C18H15Cl6NO5 (#1) was studied in hybrid DFT (HSE06), where its calculated smallest direct band-gap energy E_g,dir equals 4.05 eV and its calculated band gap with SOC equals 4.04 eV.
La2 Mg1 Mo1 O6 (#2) was studied in GW (G0W0@r²SCAN), where its calculated smallest direct band-gap energy E_g,dir equals 1.62 eV, its calculated band gap with SOC equals 1.54 eV, its Z(VBM) equals 0.74 and its quasiparticle weight at the conduction band minimum equals 0.73.
Cr1 S2 Tl1 (#160) was studied in hybrid DFT (HSE06), where its calculated smallest direct band-gap energy E_g,dir equals 2.00 eV.
Within hybrid DFT (HSE06), Bi1 Ca1 O3 (#146) is found to have a calculated smallest direct band-gap energy E_g,dir of 3.26 eV, a calculated band gap with SOC of 3.02 eV and a calculated minimum direct band gap with spin-orbit coupling of 3.22 eV.
Ca1 Mn1 O8 P2 Sr1 (#2) was studied in hybrid DFT (HSE06), where its calculated smallest direct band-gap energy E_g,dir equals 5.53 eV.
Within hybrid DFT (HSE06), Cl9 Cs3 V2 (#194) is found to have a calculated smallest direct band-gap energy E_g,dir of 2.90 eV.
Within DFT (r2SCAN), Dy1 Na2 O6 Pu1 (#146) (remark: 4f levels left out) is found to have a calculated smallest direct band-gap energy E_g,dir of 2.20 eV and a calculated band gap with SOC of 1.66 eV.
Within hybrid DFT (HSE06), Bi1 Sb2 Te6 Tl3 (#12) is found to have a calculated smallest direct band-gap energy E_g,dir of 0.40 eV, a calculated band gap with SOC of 0.16 eV and a calculated minimum direct band gap with spin-orbit coupling of 0.16 eV.
Within hybrid DFT (HSE06), C10H18O4Sn2 (P-1) is found to have a calculated smallest direct band-gap energy E_g,dir of 4.46 eV, a calculated band gap with SOC of 4.46 eV and a calculated minimum direct band gap with spin-orbit coupling of 4.46 eV.
SnNTe (P21/c) was studied in r²SCAN+rVV10, where its calculated smallest direct band-gap energy E_g,dir equals 0.74 eV and its calculated band gap with SOC equals 0.57 eV.
Ag1 P2 S6 Y1 (#163) was studied in GW (G0W0@r²SCAN), where its calculated smallest direct band-gap energy E_g,dir equals 3.62 eV, its Z(VBM) equals 0.77, its quasiparticle weight at the conduction band minimum equals 0.79, its calculated band gap with SOC equals 3.53 eV and its calculated minimum direct band gap with spin-orbit coupling equals 3.61 eV.
In2 Mg1 S4 (#2) was studied in hybrid DFT (HSE06), where its calculated smallest direct band-gap energy E_g,dir equals 2.79 eV and its calculated band gap with SOC equals 2.66 eV.
Within hybrid DFT (HSE06), Ac1 Na3 Pm2 Se6 (#12) (remark: 4f levels left out) is found to have a calculated smallest direct band-gap energy E_g,dir of 3.05 eV, a calculated band gap with SOC of 2.60 eV and a calculated minimum direct band gap with spin-orbit coupling of 3.00 eV.
Br6 H1 Np1 (#12) was studied in hybrid DFT (HSE06), where its calculated smallest direct band-gap energy E_g,dir equals 1.71 eV.
Within DFT (r2SCAN), CuAuF4 (P-1) is found to have a calculated smallest direct band-gap energy E_g,dir of 1.08 eV and a calculated band gap with SOC of 0.97 eV.
Al1 At4 Cu1 (#82) was studied in hybrid DFT (HSE06), where its calculated smallest direct band-gap energy E_g,dir equals 2.61 eV, its calculated band gap with SOC equals 1.72 eV and its calculated minimum direct band gap with spin-orbit coupling equals 1.72 eV.